Computed values

We ran DFT-r2SCAN on a V_P[0] center (site 1 of 6) in Al4 As1 In3 P6 [Cm, monoclinic] (42-atom simulation cell, with respect to the elemental phases) (remark: doubtful) and found that its defect formation energy is 3.63 eV.

When a neutral H interstitial in Sn8Si7C [Cm] (48-atom cell, from the pure elements) is calculated with PET-OMat-S (machine-learned potential), the defect formation energy is 0.80 eV.

When an O_i[0] center in La1 N2 O1 Ta1 [Pmc21, orthorhombic] (40-atom simulation cell, with respect to the elemental phases) is calculated with DFT-PBEsol, the defect formation energy is -0.62 eV.

When a Ga_i[0] center in Al1 Ga1 P1 Sb1 [P-4m2, tetragonal] (32-atom simulation cell, with respect to the elemental phases) is calculated with r2SCAN+D4, the defect formation energy is 2.38 eV.

When a V_O[0] center in strontium zincate (SrZnO2) [P3121, trigonal] (36-atom simulation cell, with respect to the elemental phases) is calculated with DFT-PBEsol, the defect formation energy is 4.29 eV.

We ran SevenNet-0 (machine-learned potential) on a V_La[0] center (site 2 of 2) in Ge1 La3 Se2 [Immm, orthorhombic] (30-atom simulation cell, with respect to the elemental phases) and found that its defect formation energy is 3.01 eV.

When a neutral F interstitial in VF3 [Pm-3m] (32-atom cell, F-rich) is calculated with r2SCAN+rVV10 (remark: doubtful: the cell isn't fully relaxed), the defect formation energy is -0.31 eV.

We ran r2SCAN+SOC on a neutral Mg-on-Pd antisite in Mg3Pd [P63cm] (24-atom cell, Pd-rich) (remark: doubtful: it includes the strain energy of another functional's geometry) and found that its defect formation energy is 2.86 eV.